Calculated properties

trigonal Tl<sub>4</sub>P<sub>2</sub>O<sub>7</sub> (#164) was studied in r2SCAN, harmonic, where its lowest zone-centre optical mode frequency calculated with r2SCAN (negative if imaginary) equals 23 cm⁻¹, its r2SCAN maximum zone-center phonon frequency without the nonanalytic correction equals 1060 cm⁻¹, its lowest cell-doubling phonon frequency (r2SCAN, negative if imaginary) equals -12 cm⁻¹, its most negative vibrational frequency with the r2SCAN meta-GGA (0 if all frequencies are real) equals -12 cm⁻¹ and its highest phonon frequency calculated with r2SCAN equals 1136 cm⁻¹.

Y3Ir (Pnma) was studied in r2SCAN, harmonic, where its lowest zone-centre optical mode frequency calculated with r2SCAN (negative if imaginary) equals -23 cm⁻¹, its r2SCAN maximum zone-center phonon frequency without the nonanalytic correction equals 191 cm⁻¹, its lowest cell-doubling phonon frequency (r2SCAN, negative if imaginary) equals 11 cm⁻¹, its most negative vibrational frequency with the r2SCAN meta-GGA (0 if all frequencies are real) equals -23 cm⁻¹ and its highest phonon frequency calculated with r2SCAN equals 193 cm⁻¹.

Within r2SCAN, harmonic, LaPaO4 (I41/amd) is found to have a lowest zone-centre optical mode frequency calculated with r2SCAN (negative if imaginary) of 74 cm⁻¹, a r2SCAN maximum zone-center phonon frequency without the nonanalytic correction of 624 cm⁻¹, a lowest cell-doubling phonon frequency (r2SCAN, negative if imaginary) of 61 cm⁻¹, a most negative vibrational frequency with the r2SCAN meta-GGA (0 if all frequencies are real) of 0 cm⁻¹, a highest phonon frequency calculated with r2SCAN of 624 cm⁻¹ and an average phonon frequency ⟨ω⟩ calculated with r2SCAN of 303 cm⁻¹.

Within r2SCAN, harmonic, tetragonal Pt<sub>26</sub>Sc<sub>5</sub>Te<sub>10</sub> (#79) is found to have a lowest zone-centre optical mode frequency calculated with r2SCAN (negative if imaginary) of 46 cm⁻¹, a r2SCAN maximum zone-center phonon frequency without the nonanalytic correction of 255 cm⁻¹, a lowest cell-doubling phonon frequency (r2SCAN, negative if imaginary) of 14 cm⁻¹, a most negative vibrational frequency with the r2SCAN meta-GGA (0 if all frequencies are real) of 0 cm⁻¹, a highest phonon frequency calculated with r2SCAN of 263 cm⁻¹ and an average phonon frequency ⟨ω⟩ calculated with r2SCAN of 133 cm⁻¹.

Within r2SCAN, harmonic, La3Bi5O12 (C2/m) is found to have a lowest zone-centre optical mode frequency calculated with r2SCAN (negative if imaginary) of -200 cm⁻¹, a r2SCAN maximum zone-center phonon frequency without the nonanalytic correction of 578 cm⁻¹, a lowest cell-doubling phonon frequency (r2SCAN, negative if imaginary) of -255 cm⁻¹, a most negative vibrational frequency with the r2SCAN meta-GGA (0 if all frequencies are real) of -255 cm⁻¹ and a highest phonon frequency calculated with r2SCAN of 590 cm⁻¹.

Within r2SCAN, harmonic, LaNb2Al4 (I4/mmm) is found to have a lowest zone-centre optical mode frequency calculated with r2SCAN (negative if imaginary) of 119 cm⁻¹, a r2SCAN maximum zone-center phonon frequency without the nonanalytic correction of 339 cm⁻¹, a lowest cell-doubling phonon frequency (r2SCAN, negative if imaginary) of 42 cm⁻¹, a most negative vibrational frequency with the r2SCAN meta-GGA (0 if all frequencies are real) of 0 cm⁻¹, a highest phonon frequency calculated with r2SCAN of 343 cm⁻¹ and an average phonon frequency ⟨ω⟩ calculated with r2SCAN of 203 cm⁻¹.

hexagonal AlAs<sub>2</sub>O<sub>6</sub> (#173) was studied in r2SCAN, harmonic, where its lowest zone-centre optical mode frequency calculated with r2SCAN (negative if imaginary) equals 59 cm⁻¹, its r2SCAN maximum zone-center phonon frequency without the nonanalytic correction equals 1015 cm⁻¹, its lowest cell-doubling phonon frequency (r2SCAN, negative if imaginary) equals 54 cm⁻¹, its most negative vibrational frequency with the r2SCAN meta-GGA (0 if all frequencies are real) equals 0 cm⁻¹, its highest phonon frequency calculated with r2SCAN equals 1034 cm⁻¹ and its average phonon frequency ⟨ω⟩ calculated with r2SCAN equals 441 cm⁻¹.

Within r2SCAN+rVV10, harmonic, tetragonal Bi<sub>4</sub>Y<sub>2</sub>O<sub>8</sub>Te (#123) is found to have a lowest zone-centre optical mode frequency calculated with r2SCAN (negative if imaginary) of 55 cm⁻¹, a r2SCAN maximum zone-center phonon frequency without the nonanalytic correction of 568 cm⁻¹, a lowest cell-doubling phonon frequency (r2SCAN, negative if imaginary) of 19 cm⁻¹, a most negative vibrational frequency with the r2SCAN meta-GGA (0 if all frequencies are real) of 0 cm⁻¹, a highest phonon frequency calculated with r2SCAN of 568 cm⁻¹ and an average phonon frequency ⟨ω⟩ calculated with r2SCAN of 263 cm⁻¹.

Within r2SCAN, harmonic, monoclinic V<sub>4</sub>RbO<sub>10</sub> (#12) is found to have a lowest zone-centre optical mode frequency calculated with r2SCAN (negative if imaginary) of 64 cm⁻¹, a r2SCAN maximum zone-center phonon frequency without the nonanalytic correction of 1080 cm⁻¹, a lowest cell-doubling phonon frequency (r2SCAN, negative if imaginary) of 29 cm⁻¹, a most negative vibrational frequency with the r2SCAN meta-GGA (0 if all frequencies are real) of 0 cm⁻¹, a highest phonon frequency calculated with r2SCAN of 1080 cm⁻¹ and an average phonon frequency ⟨ω⟩ calculated with r2SCAN of 376 cm⁻¹.

Within r2SCAN, harmonic, tetragonal TaCsTeO<sub>6</sub> (#91) (element: Cs) is found to have a lowest zone-centre optical mode frequency calculated with r2SCAN (negative if imaginary) of 43 cm⁻¹, a r2SCAN maximum zone-center phonon frequency without the nonanalytic correction of 941 cm⁻¹, a lowest cell-doubling phonon frequency (r2SCAN, negative if imaginary) of 42 cm⁻¹, a most negative vibrational frequency with the r2SCAN meta-GGA (0 if all frequencies are real) of 0 cm⁻¹, a highest phonon frequency calculated with r2SCAN of 945 cm⁻¹ and an average phonon frequency ⟨ω⟩ calculated with r2SCAN of 358 cm⁻¹.

wurtzite-derived BeSiN<sub>2</sub> was studied in r2SCAN, harmonic, where its lowest zone-centre optical mode frequency calculated with r2SCAN (negative if imaginary) equals 304 cm⁻¹, its r2SCAN maximum zone-center phonon frequency without the nonanalytic correction equals 953 cm⁻¹, its lowest cell-doubling phonon frequency (r2SCAN, negative if imaginary) equals 204 cm⁻¹, its most negative vibrational frequency with the r2SCAN meta-GGA (0 if all frequencies are real) equals 0 cm⁻¹, its highest phonon frequency calculated with r2SCAN equals 1105 cm⁻¹ and its average phonon frequency ⟨ω⟩ calculated with r2SCAN equals 632 cm⁻¹.

Within r2SCAN+rVV10, harmonic, MoSeCl (F-43m) is found to have a lowest zone-centre optical mode frequency calculated with r2SCAN (negative if imaginary) of 79 cm⁻¹, a r2SCAN maximum zone-center phonon frequency without the nonanalytic correction of 359 cm⁻¹, a lowest cell-doubling phonon frequency (r2SCAN, negative if imaginary) of 59 cm⁻¹, a most negative vibrational frequency with the r2SCAN meta-GGA (0 if all frequencies are real) of 0 cm⁻¹, a highest phonon frequency calculated with r2SCAN of 365 cm⁻¹ and an average phonon frequency ⟨ω⟩ calculated with r2SCAN of 209 cm⁻¹.